DFT results

Ti(CH$_3$)F$_3$ surface species on an Al$_3$Ti(110) slab with aluminum termination
functional: rev-vdW-DF2
length of the longest Ti-F bond within the adsorbed species: 2.02 angstrom

TiF$_4$* on Si-terminated C54-TiSi$_2$(111) precovered with 8.8 Si*/nm², 1.36 nm² cell
functional: rev-vdW-DF2
length of the longest Ti-F bond within the adsorbed species: 1.78 angstrom